Computed values

In in place of one Ta atom 3.7 Å below the N-terminated ε-TaN(10-11) surface was studied in r²SCAN+rVV10 on rescaled rev-vdW-DF2 geometries (remark: the same calculation in rev-vdW-DF2 missed its lab check on pure metals; metastable, as a structure with a displaced host atom lies lower), where its substitutional impurity formation energy (μ_In set by gaseous InH3 minus 3/2 H2, μ_Ta by bulk solid Ta) equals 3.08 eV. The band of the antisymmetric Si-H stretch of SiH2 bonded to two O (one mode per cell) at the reacting site after the step O-SiH3* + H2O → O-SiH2(OH)* + H2 (earlier: SiH3(NiPr2) binds at O-H and loses NiPr2 as HNiPr2) on amorphous InGaZnO4 with a surface OH density of 6.9 nm⁻² (A_cell = 1.2 nm²) was studied in DFT (PBEsol) (remark: not checked against measurements; one small patch, and a learned potential made the glass; the product may have lower forms), where its IIR per cell (E ⊥ surface) equals 60 km/mol. H_i in a-HfO2/a-SiO2 between (001)-oriented TiN electrodes with an O excess of 1.7 nm⁻² (8.5 Å from the electrode's outer plane at interface 1 (with the amorphous HfO2) and 3.7 Å from the boundary between the oxides, in the amorphous HfO2, 8.6×10¹³ per cm²) was studied in DFT (r2SCAN) (remark: one site in one model), where its number of electrons donated to the metal gate by the defect, Bader partitioning equals -0.41, its Bader charge on H equals -0.57 e and its d(H–Hf), shortest bond of the H atom equals 1.920 Å. the gas-phase abstraction Cu(P(CH3)3)Cp + H → Cu(P(CH2)(CH3)2)Cp + H2 was studied in ωB97X-D3(BJ), where its C–H interatomic distance for the bond that reacts in the first reactant equals 1.10 Å, its Mayer's bond order for the reacting carbon-hydrogen bond in the first-listed reactant equals 0.94, its net charge on the Cu atom in reactant 1 by Hirshfeld partitioning equals 0.28 e and its q(C) at the reaction center of reactant 1 (Hirshfeld) equals -0.17 e. Titanium-site nickel in anatase (TiO2) (total spin moment of 2 μB in the +2 charge state and 1 μB in the +1 charge state) was studied in HISS (remark: the same atoms are lower as another defect; such values missed their lab check), where its photoluminescence linewidth at 0 K for recombination of a conduction-band electron with the defect in charge state +2 equals 0.56 eV. Within PBEsol on r²SCAN+rVV10 geometries, an orthorhombic (Pca2_1) HfO2(111) ferroelectric capacitor with Ru(0001) electrodes at zero bias (6 cation planes thick, hcp Ru strained to fit the film, abrupt single-domain model, polarization counted from cubic fluorite, with 1 O added for each outermost cation at its top interface, polarized toward the top interface) (remark: not checked against measurements; includes any change in the interface's reconstruction) is found to have an uncorrected oxygen incorporation energy at the stoichiometric interface with respect to O2 at 0 K of -2.57 eV per O added. Within RPBE on r²SCAN geometries, manganese diffusion by exchange with a vacancy in Mo2C (space group Pbcn) (Mo-site substitution plus Mo vacancy, a < c < b cell convention) is found to have a local magnetic moment on Mn in the transition state of 2.69 Bohr magnetons. Within r²SCAN with half a core hole, an O atom (of a hydroxyl; neighbours Ga at 1.87 Å (which has 4 O), Ga at 1.96 Å (6 O); H at 0.976 Å; 0.98 Å from the defect) at interstitial H (charge +1; as a hydroxyl; nearest metals Ga at 2.4 Å, Ga at 2.5 Å, In at 3.0 Å, Ga at 3.2 Å and Ga at 3.3 Å) in amorphous In-Ga oxide (In:Ga = 1:2) (remark: such values missed their lab check; a learned potential made the glass; includes a lasting rearrangement of the glass) is found to have a defect-induced shift of the same atom's O K-edge onset of 2.92 eV and an O K-edge absorption centroid shift relative to the same atom without the defect of 1.49 eV. Within hybrid DFT (HSE06), N on As's site next to Sn on Ga's site in zinc-blende GaAs (space group F-43m) (charge 0, spin 1/2, about C3v symmetry) is found to have a summed spin population Σρ(As) of 0.40 electrons, a summed spin population Σρ(Ga) of 0.20 electrons, a summed spin population Σρ(N) of 0.21 electrons and a summed spin population Σρ(Sn) of 0.20 electrons. The reaction SiMe3(NHSiMe3) → SiMe3* + NHSiMe3* (dissociative adsorption) on monoclinic HfO2(-111), bare (lateral cell size 1.31 nm²) was studied in r²SCAN+rVV10 (remark: charges from the smooth valence density), where its total Bader charge of the atoms that came from the gas, at the transition state equals 0.15 e and its total atomic charge from Bader analysis of the atoms that came from the gas, products adsorbed equals 0.17 e. Within HSE06 on r²SCAN geometries, the recoil ejection of Al from the surface of fluorinated α-phase Al2O3(0001), 5.1 terminal and 5.1 bridging fluorine atoms per square nanometre (Al pushed directly away from the surface along its normal, 5 Al-O and 1 Al-F bonds holding it, 3.24 Å beneath the uppermost atom, 1.37 nm² cell at 0 K) (remark: not checked against measurements) is found to have a frozen-geometry removal energy E_rem of neutral Al of 16.86 eV. the gas-phase silylation reaction MoI4 + Si2H6 → Mo(SiH3)I3 + SiH3I was studied in ωB97M-V//ωB97X-D3(BJ) (remark: not checked against measurements), where its molar reaction enthalpy ΔrH at T = 298 K equals 12.3 kJ mol⁻¹, its reaction Gibbs energy ΔrG at 100 °C and 1 bar equals 6.1 kJ mol⁻¹, its reaction Gibbs energy ΔrG at 200 °C and 1 bar equals 4.2 kJ mol⁻¹, its reaction Gibbs energy ΔrG at 300 °C and 1 bar equals 2.4 kJ mol⁻¹ and its reaction Gibbs energy ΔrG at 400 °C and 1 bar equals 0.5 kJ mol⁻¹. Within r²SCAN+rVV10, a bilayer of GaSe-type GaInS2 (S-In-Ga-S from the bottom) on PtSe2 with its upper layer shifted 5/12 of the cell's long diagonal from AbC CaaC stacking (sites lettered from the bottom, anions in capitals, strained to a common lattice, AbC AbbA is at 1/3) (remark: not checked against measurements) is found to have an energy relative to AbC AbbA stacking of 8.71 meV per unit cell, a vdW gap d_vdW (atomic plane to atomic plane) of 3.154 Å and an electrostatic potential difference (vacuum above minus vacuum below) of 485.5 mV. Within binary-encounter-Bethe (BEB) theory on G0W0 levels//ωB97X-D3(BJ), gaseous YH(vinyl)2 (name: hydridodivinylyttrium) (remark: not checked against measurements) is found to have an electron-impact total ionization cross section (TICS) at 10 eV of 0.398 Å², an electron-impact total ionization cross section (TICS) at 12 eV of 1.88 Å², an electron-impact total ionization cross section (TICS) at 15 eV of 4.19 Å², an electron-impact total ionization cross section (TICS) at 20 eV of 7.80 Å², an electron-impact total ionization cross section (TICS) at 30 eV of 12.4 Å² and an electron-impact total ionization cross section (TICS) at 50 eV of 15.9 Å². The etch step (*N)2(*NH)Ti(NH2) + HF(g) + H2O(g) → (*N)2(*NH)TiF + H2O(g) + NH3(g) (HF replacing NH2, with H2O as the proton's relay; Ti in place of the reacting Si atom) on β-phase Si3N4 (0001) surface functionalized with NH2 at 6.0 groups/nm² and NH at 6.0 groups/nm² (1.50 nm² slab model) was studied in HSE06-D3(BJ)//r²SCAN+rVV10 (remark: not checked against measurements; a proton is already shared or passed in the adsorbed state), where its energy change on co-adsorbing the two unreacted molecules (negative means bound) equals -1.63 eV. Within binary-encounter-Bethe (BEB) theory on Hartree-Fock orbitals with an ωB97M-V threshold, gaseous NiCl2(tmeda) (name: dichloro(tetramethylethylenediamine)nickel) (remark: not checked against measurements) is found to have an electron-impact total ionization cross section (TICS) at 10 eV of 0.202 Å², an electron-impact total ionization cross section (TICS) at 12 eV of 1.11 Å², an electron-impact total ionization cross section (TICS) at 15 eV of 3.67 Å², an electron-impact total ionization cross section (TICS) at 20 eV of 9.24 Å², an electron-impact total ionization cross section (TICS) at 30 eV of 17.9 Å² and an electron-impact total ionization cross section (TICS) at 50 eV of 25.7 Å². Within r²SCAN+rVV10//rev-vdW-DF2, CH3CH2OH* dissociation into CH3CH2O* + H* on the Mo(110) surface at an acac coverage of 2.3 nm⁻² (1.75 nm² cell, acac: acetylacetonate) (remark: the same calculation in rev-vdW-DF2 missed its lab check on clean surfaces' barriers; the layer has a lower arrangement that the search missed; the barrier may be too high, as the path starts above the reactants' lowest state; any barrier to entering the layer is left out) is found to have a transition-state energy referenced to the vapor-phase reactant of -0.48 eV. Within r²SCAN-D4/SMD//B3LYP-D4, rupture of the silicon–oxygen bond of the low-k organosilicate model compound Si(CH3)(OH)2-OSiH3 by the HF2⁻ anion in an aqueous medium (without additional explicit water molecules, etchant 1 mol L⁻¹, associative route) (remark: this method missed its lab check; with so few waters the separated reactants lie too high, so the etchant seems too reactive) is found to have a G_rel of the reactant complex (RC) at 25 °C, with the infinitely separated reactants set to zero of -12.8 kJ mol⁻¹, an activation free energy from the separated reactants to the first transition state (Si–F bond formation) at 25 °C of 36.4 kJ mol⁻¹, a ΔG(separated reactants → intermediate adduct) at 25 °C of 24.3 kJ mol⁻¹, a free energy of the second transition state (Si–O bond breaking) relative to the isolated reactants at 25 °C of 32.4 kJ mol⁻¹ and a G_rel of the product complex (25 °C, reference: infinitely separated reactants) of -9.7 kJ mol⁻¹. Within DFT (r2SCAN), a Ga atom (neighbours O at 1.83, 1.85 and 1.87 Å; H at 1.55 Å; nearest metal Ga at 3.08 Å; 1.55 Å from the defect) at an O vacancy holding one H (charge -1; as H on metal; the missing O was bonded to 3 Ga and 1 Zn; nearest metals Ga at 1.6 Å, Ga at 1.7 Å, Ga at 2.3 Å, Zn at 2.6 Å and Ga at 3.4 Å) in amorphous gallium-zinc oxide (5:1 Ga:Zn) (remark: such values missed their lab check; a learned potential made the glass; metals trap two of the electrons) is found to have a ⁷¹Ga quadrupolar coupling constant C_Q of -22.3 MHz and an asymmetry parameter η of the electric field gradient tensor of 0.41. BP:Sn (F-43m, [Sn] = 1.3×10²¹ cm⁻³, 3.12% of the B sublattice) (periodic charge-neutral doping, pristine r2SCAN lattice constants, SOC not included) was studied in TASK on r²SCAN geometries (remark: the same calculation in HSE06 missed its lab check), where its optical mass m_opt of the unperturbed host bands filled to the same electron concentration equals 0.387 m0 and its bare plasma frequency ωp of the pristine host under rigid-band n-type doping to the same carrier density equals 2.19 eV. Within DFT (r2SCAN), Sb-substituted rutile GeO2 (P42/mnm) ([Sb] = 2.2×10²¹ cm⁻³, 6.25% of Ge sites) (periodic charge-neutral doping, pristine r2SCAN lattice constants, SOC not included) (remark: not checked against measurements) is found to have a penetration of the Fermi level into the conduction band of 1.495 eV. Within harmonic transition-state theory on optB88-vdW//rev-vdW-DF2, the reaction Cu(C2H5)* + H* → Cu* + C2H6* on Al/Cu-terminated η2-CuAl(001) (axes b < c < a) (remark: the same calculation in rev-vdW-DF2 missed its lab check on barriers; a lower minimum lies just before the saddle) is found to have a log10 of the forward rate constant in s⁻¹ at 200 °C, per site at unit coverages of 0.8, a log10 of the forward rate constant in s⁻¹ at 300 °C, per site at unit coverages of 3.0 and a log10 of the forward rate constant in s⁻¹ at 400 °C, per site at unit coverages of 4.6. Within ωB97M-V//ωB97X-D3(BJ), gas-phase ligand exchange between MoOCl4 and Ga(CH3)3 to form MoO(CH3)Cl3 and Ga(CH3)2Cl (remark: not checked against measurements) is found to have a molar reaction enthalpy ΔrH at T = 298 K of -71.2 kJ mol⁻¹, a reaction Gibbs energy ΔrG at 100 °C and 1 bar of -75.3 kJ mol⁻¹, a reaction Gibbs energy ΔrG at 200 °C and 1 bar of -76.7 kJ mol⁻¹, a reaction Gibbs energy ΔrG at 300 °C and 1 bar of -78.2 kJ mol⁻¹ and a reaction Gibbs energy ΔrG at 400 °C and 1 bar of -79.8 kJ mol⁻¹. Within RPBE at r²SCAN's lattice, a phosphorus-on-indium antisite defect in InP (0 charge state, C_3v configuration) is found to have an interatomic distance d_P–P from the defect P, averaged over 3 adjacent P atoms (single-k-point calculation, 64-site supercell) of 2.265 Å. Within r²SCAN+rVV10, the reaction Al(CH3)3(g) → Al(CH3)2* + CH3* (dissociative adsorption) at neighbouring atoms of two dimers in one row (bare Si and bare Si) on otherwise hydrogen-terminated Si(001) 2x1 surface (lateral cell area of 2.36 nm²) is found to have a formed Al-Si bond length in the final state (FS) of 2.46 Å and a formed C-Si bond length in the final state (FS) of 1.89 Å. Within rev-vdW-DF2, the reaction NiO(tmeda)* → Ni(tmeda)* + O* on Ni(111) (tmeda: tetramethylethylenediamine) (remark: this method puts whole depositions too far uphill) is found to have a reaction energy at infinite separation of the adsorbed species of 0.05 eV. Aluminum-site magnesium complexed with a hydrogen interstitial defect in rhombohedral LaAlO3 (charge 0, atom: O with 1 H at 0.99 Å, 1 Al at 1.90 Å, 1 Mg at 2.10 Å and 4 La at 2.56 to 2.98 Å, 1.0 Å from the defect) was studied in HSE06 ΔSCF on r²SCAN geometries (remark: such values missed their lab check), where its ΔBE(O 1s) vs. defect-free bulk equals 2.19 eV. Within DFT (r2SCAN), Ge on Al's site next to Sc on Al's site in wurtzite AlN (space group P63mc) (in its lowest form at each charge) (remark: not checked against measurements) is found to have a lowest of the three principal elastic dipole components, charge +1, Fermi level pinned to the VBM (positive = lattice dilation) of 7.5 eV, an intermediate principal value of the elastic dipole tensor (positive = expansive) for charge state +1, Fermi level at the VBM of 8.8 eV and an elastic dipole tensor, max. principal value (q = +1, EF at VBM, > 0 for expansion) of 13.5 eV. An O atom (bonded to 1 In, 1 Ga and 2 Zn; 2.82 Å from the defect) at an O vacancy holding one H (charge +1; as H on metal; the missing O was bonded to 2 In and 2 Zn; nearest metals Zn at 1.7 Å, In at 2.2 Å, In at 2.5 Å, Zn at 2.7 Å and Ga at 3.2 Å) in amorphous In-Ga-Zn oxide (In:Ga:Zn = 1:1:2) was studied in LAK on r²SCAN geometries (remark: such values missed their lab check; a learned potential made the glass), where its C_Q (e²qQ/h) of ¹⁷O equals -1.78 MHz. The reaction Ni(CO)4 → Ni(CO)3* + CO* (dissociative adsorption) on pristine Pt(111) surface (lateral cell area of 1.07 nm²) was studied in RPBE//r²SCAN+rVV10 (remark: r2SCAN+rVV10 missed its lab check on barriers; its electronic state is in doubt), where its activation barrier relative to the adsorbed state equals 0.03 eV, its ETS − E(separated reactants) equals -1.16 eV and its barrier for the reverse reaction equals 0.37 eV. the reaction Rh(cod)* + O* → Rh(cyclo[CCH2CH2CHCHCH2CH2CH])* + OH* on Rh(100) (cod: 1,5-cyclooctadiene) was studied in optB88-vdW//rev-vdW-DF2 (remark: the same calculation in rev-vdW-DF2 missed its lab check), where its transition-state energy relative to the separately adsorbed reactants equals 0.85 eV. the reaction Ti(CH3CH(CH3)O)3(CH3C(CH3)O)* → Ti(CH3CH(CH3)O)3* + CH3C(CH3)O* on Si/Ti-terminated Ti5Si3(0001) was studied in harmonic transition-state theory on r²SCAN+rVV10//rev-vdW-DF2 (remark: the same calculation in rev-vdW-DF2 missed its lab check on barriers; run without spin, with rev-vdW-DF2's change with spin added; the program warned about an electronic state), where its log10 k_fwd (s⁻¹) at 200 °C equals 10.7, its log10 k_fwd (s⁻¹) at 300 °C equals 11.3, its log10 k_fwd (s⁻¹) at 400 °C equals 11.6 and its log10 of the reverse rate constant in s⁻¹ at 300 °C, per site at unit coverages equals -5.4.